{"compound": "Ge3Si3N8", "space_group": "C2", "system": "substitutional In impurity at the Si site (site 2 of 2), on 1 of 6 sublattice sites", "method": "DFT (LDA)", "net spin moment of the cell [μB]": 0.998, "largest spin moment on one atom [μB]": 0.174}
{"compound": "NaScO2", "space_group": "R-3m", "system": "substitutional Cd impurity at the Na site, (0001)-oriented, in-plane biaxial strain of +4.5%, 1 of 7 sites doped", "method": "DFT-PBE", "remark": "doubtful", "net spin moment of the cell [μB]": 0.479, "largest spin moment on one atom [μB]": 0.142}
{"compound": "Sc2Ge2Te5", "space_group": "P-3m1", "system": "neutral Sc-on-Ge antisite defect, supercell of 36 atoms", "method": "DFT (LDA)", "remark": "doubtful", "net spin moment of the cell [μB]": 0.000, "largest spin moment on one atom [μB]": 0.000}
{"compound": "Mg2SnGeO6", "space_group": "R3", "system": "neutral missing Mg atom (site 1 of 2), supercell of 40 atoms", "method": "DFT-PBE", "net spin moment of the cell [μB]": 2, "largest spin moment on one atom [μB]": 0.312}